Simulation summary

crystal & symmetry & functional & density of electronic states g(E) within roughly 0.2 eV on either side of the Fermi level [states/eV per atom] & spin polarization near EF [%] & largest on-site spin moment [μ_B] \\
\hline
Mn2FeIr2CoAl2 & P-4m2, #115 & AM05 & 0.733 & 94.90 & 2.822 \\